Task: estimate the HSE06 result for V_O near an interface of HfO2/SiO2/Si(001) (2.2 Å into the amorphous SiO2 from interface 1, the upper (001) face of Si against SiO2, at a site bonded to 2 Si, Fermi level at the VBM of Si, against O2 molecules) (remark: one site in one model; not converged with the cell's size; not checked against measurements).
Answer: defect formation energy in charge state +2 7.30 eV and defect formation energy in charge state +1 6.42 eV

Q: What does HSE06 ΔSCF on r²SCAN+rVV10 geometries give for a surface Hf atom (bonded to 6 O, and to Cl of the adsorbate; 1.6 Å below the adsorbate-free surface's top heavy atom) beside intact adsorbed MoO2Cl2 on hydroxylated monoclinic HfO2(-111), with 2.3 terminal OH and 2.3 bridging OH per nm² (coverage 0.76 per nm²) (remark: its lab check passed, but had no case like this; less sure for a transition metal in a compound)?
A: The Hf 4f7/2 binding energy shift relative to the substrate peak is 0.20 eV.

Task: estimate the HSE06 result for wurtzite Ga0.75Sc0.25N alloyed with Al at 50% of the cation sites (stress-free, one quasi-random Al24Sc12Ga12N48 cell) (remark: this method missed its lab check).
Answer: calculated energy band gap (counting any defect levels) 4.6 eV

Q: What does PBEsol give for a Sn-vacancy complex in body-centered cubic molybdenum (in the lowest form on its migration path) (remark: this method missed its lab check)?
A: The relaxation volume is -2.3 Å³.

Task: estimate the HSE06 ΔSCF result for an In atom (bonded to 5 O at 2.06 to 2.36 Å; 6.0 Å into the amorphous InGa3Zn2O8 from the interface) in a stack of amorphous InGa3Zn2O8 capped with amorphous HfO2 (remark: atoms' shifts narrowly missed their lab check; one small model of the interface).
Answer: In 3d binding energy shift relative to the average inside the amorphous InGa3Zn2O8 0.22 eV

Task: estimate the r2SCAN result for a Zr vacancy in monoclinic zirconia (net spin 1 μB at charge -1 and 0 μB at charge -2, in a metastable form at charge -1) (remark: one charge is never the lowest (negative U); the host also self-traps holes; from an extrapolated curve; such barriers missed their lab check, and real ones can be far lower).
Answer: classical h⁺ capture barrier (CCD curve crossing, q_initial = -2) 0.00 eV and Marcus hole-capture barrier, q = -2 0.00 eV

Q: What does r2SCAN give for t-phase ZrO2 (space group P42/nmc) with 25 cation% Ce (stress-free, one quasi-random Zr24Ce8O64 cell) (remark: not checked against measurements)?
A: The tr(ε∞)/3 is 5.57.

Q: What does r2SCAN give for an In atom (bonded to 6 O at 2.10 to 2.31 Å) in amorphous InGaZnO4 of low density (4.75 g/cm³) (defect-free, quenched sample 6) (remark: such values missed their lab check, which had only other elements; a learned potential made the glass)?
A: The ¹¹⁵In quadrupole coupling C_Q (eQV_zz/h) is -230 MHz and the quadrupolar asymmetry is 0.76.

Q: What does HSE06 on r²SCAN geometries give for an O atom (bonded to 1 In and 3 Ga at 1.91 to 2.33 Å) in indium gallium oxide (amorphous, 1 In per 5 Ga) (defect-free, quenched sample 1) (remark: such values missed their lab check; a learned potential made the glass)?
A: The ¹⁷O quadrupolar coupling constant C_Q is -2.01 MHz.

Task: estimate the r²SCAN+rVV10 result for the band of the symmetric C-H stretch of CH3 bonded to N (4 modes per cell) at the reacting site after the step Si-H* + HfCp(NMe2)3 → Si-Hf(C5H5)(NMe2)2* + HNMe2 on H-saturated Si(100)-2×1 (two H per dimer, one on each Si) (1.2 nm² cell) (remark: not checked against measurements; this method's intensities are noisy on Si and Ge, and weak ones by twofold or more; the product may have lower forms).
Answer: out-of-plane IR intensity per cell 59 km/mol

Task: estimate the ωB97M-V//ωB97X-D3(BJ) result for the gas-phase dissociation Ru(allyl)Br⁻ → Ru(allyl)⁻ + Br (remark: not checked against measurements; a ground state's spin is unsure; spin-contaminated; lacks the spin-orbit correction).
Answer: energy of dissociation at 0 K 5.14 eV

Task: estimate the rev-vdW-DF2 result for acetylacetone dissociation (Hacac* → acac* + H*) on Ru(10-15) (Hacac: acetylacetone (enol), acac: acetylacetonate) (remark: not checked against measurements).
Answer: ΔE_rxn (species adsorbed separately) -0.61 eV

Task: estimate the r2SCAN result for Ta-doped β-Ga2O3 (C2/m, 4.17% of Ga sites substituted, 1.6×10²¹ cm⁻³) (periodic array of neutral dopants, site beside 6 O, at the undoped r2SCAN lattice, no spin-orbit coupling) (remark: not checked against measurements).
Answer: mean energy of the minority-spin Ta d level in the conduction band (above the valence band edge) 5.24 eV, bottom of the minority-spin Ta d level in the conduction band (above the valence band edge) 4.95 eV, top of the minority-spin Ta d level in the conduction band (above the valence band edge) 5.57 eV, filling fraction of the minority-spin Ta d level resonant with the conduction band 0.0 % and share on Ta of the minority-spin Ta d level in the conduction band 65 %

Q: What does RPBE//rev-vdW-DF2 give for the reaction CHCCCHCHC* → CHCHCCCH* + C* on Ni/Si-terminated NiSi(111) (remark: not checked against measurements; the surface itself rearranges)?
A: The ΔE_rxn (species adsorbed separately) is -0.05 eV.

Q: What does PW6B95-D3(BJ)//ωB97X-D3(BJ) give for the gas-phase reaction Ru(EtCp)2 + Si(NH2)4 → Ru(NHSi(NH2)3)(EtCp) + EtCpH (second reactant: a molecular model of an amino group; surface modeled: silicon nitride; EtCpH: 1-ethylcyclopentadiene) (remark: not checked against measurements; the saddle lies below the separated products; another of the model's groups binds in the highest saddle, which may lie too low)?
A: The enthalpy of activation at 298 K (singlet pathway, from separated reactants) is 196.0 kJ/mol.

Q: What does B2GP-PLYP-D3(BJ)//ωB97X-D3(BJ) give for F⁻ production by DEA to gas-phase SnF4(CO) with SnF3(CO) as the neutral fragment (remark: not checked against measurements)?
A: The thermodynamic threshold (T = 0 K) is 1.28 eV.